DFT results

Within LAK ΔSCF on r²SCAN geometries, a Zn atom (with a share of the trapped electrons; neighbours O at 1.88 Å; H at 1.64 Å; nearest metal In at 2.58 Å; 1.64 Å from the defect) at an O vacancy holding one H (charge -1; as H on metal; the missing O was bonded to 1 Ga and 2 Zn; nearest metals Zn at 1.8 Å, Zn at 2.5 Å, Ga at 2.7 Å, Zn at 3.4 Å and Ga at 3.8 Å) in amorphous InGaZnO₄ with a low mass density of 5.53 g cm⁻³ (remark: not checked against measurements; a learned potential made the glass; metals trap two of the electrons, and in HSE06 such forms are almost never as stable as charge +1; without the cell's charged background, about 0.2 eV higher per unit of positive charge) is found to have a core-level Zn 2p binding-energy shift (relative to its element's mean in the defect-free film) of 0.48 eV.